Simulation summary

## Ag2I3 (space group R-3c, No. 167), P = 3 GPa
GGA-PBEsol results
DOS within ~0.2 eV of EF: 0.893 states/eV per atom

## BiSbTe3, nanosheet
HSE06@PBE results
calculated minimum direct energy gap: 1.425 eV